C17H16ClNO2 (space group P-1)
functional: r2SCAN with spin–orbit coupling
spin splitting of the valence band: 0.00 meV
k-linear spin-splitting coefficient of the valence band: 0.00 eV Å
spin-orbit-induced spin splitting in the conduction band: 0.00 meV
CB spin-splitting coefficient α: 0.00 eV Å